First-principles data

[transition-state theory on r2SCAN+rVV10 (no better than guessing on published processes)] disordered RuO2 layer on an Ru(0001) substrate, with 3.8 OH per nm² as a model of ruthenium's native oxide, versus an amorphous SiO2 surface with 4.1 OH per nm², initial uptake of tetrakis(dimethylamido)molybdenum with no inhibitor, partial pressure of the precursor: 10 Pa (remark: this method missed its lab check on sticking probabilities; first steps on ideal surfaces, not a film's selectivity; one patch of a glass that a learned potential made; the slab has a lower form; this approach missed its lab check on selectivity; uptake on SiO2 may be too high; uptake on oxidised Ru may be too high): log₁₀ of the uptake-rate ratio of oxidized Ru to SiO2 at 150 °C = 0.0, log₁₀ of the uptake-rate ratio of oxidized Ru to SiO2 at 250 °C = 0.0, log₁₀ of the uptake-rate ratio of oxidized Ru to SiO2 at 350 °C = 0.0